Crystal  Space group  System  Functional  Result
orthorhombic AgCu<sub>3</sub>  Pmmm, orthorhombic  -  PBEsol  formation enthalpy 0.08 eV/atom
rhombohedral Te  R-3, rhombohedral  under 1.5 GPa  PET-OMAD-S (machine-learned potential)  min. optical phonon freq. at Γ (imag. as negative) 67.90 1/cm